Calculations on Ce3Ni2Si8 (space group Cmmm) with r2SCAN yield an electrons per atom (filled shells, Ce 5d) of 2.4, a band centre from the Fermi level (filled shells, Ce 5d) of -3.29 eV, an electrons per atom (filled shells, Ce 4f) of 1.2, a band centre from the Fermi level (filled shells, Ce 4f) of -0.51 eV, an electrons per atom (filled shells, Ni 3d) of 8.9 and a band centre from the Fermi level (filled shells, Ni 3d) of -2.90 eV.